Simulation summary

Crystal, Space group, System, observed, Method, Remark, Result
CaUSi₄, "I4̄m2, #119", 1/1 superlattice, -, PBEsol, -, Poisson's ratio (Hill average) 0.270; longitudinal speed of sound in a polycrystal 5.314 km/s; transverse speed of sound in a polycrystal 2.984 km/s; elastic Debye temperature 374.9 K
Ta6RhSb, P-4m2, 2 + 2 superlattice, -, r2SCAN+SOC, -, calculated band gap 0.00 eV
TaRhCoCd, "I4̄m2, #119", -, -, WC, -, energy of formation -0.14 eV/atom
CaCdP, "C2/m, #12", -, -, PBEsol, -, onset of strong absorption (10 per μm) 1.729 eV; reflectance at 589 nm 44.91 %; refractive index at 589 nm 4.616; extinction coefficient at 589 nm 1.405; refractive index at 193 nm 1.211; extinction coefficient at 193 nm 1.693
LiMgIr4Sn4, P21/m, 2 + 2 superlattice, -, PBEsol, -, density of states within about 0.4 eV of the Fermi level 0.411 states/eV per atom
K₂AlRhSeS₃, "Cm, #8", 2/2 superlattice, -, LDA, doubtful: it includes the strain energy of another functional's geometry, energy of formation -1.17 eV/atom
NbS₂H, "R3m, #160", -, -, rVV10, -, shear modulus (Hill average) 33.86 GPa; Young's modulus (Hill average) 85.11 GPa; elastic constant C11 215.2 GPa; elastic constant C12 69.93 GPa; elastic constant C13 12.55 GPa; elastic constant C33 50.83 GPa
C11b Cr₂Al, "I4/mmm, #139", -, formation enthalpy = -32.7 kJ/mol (C11), RPA@r2SCAN, -, energy of formation -0.13 eV/atom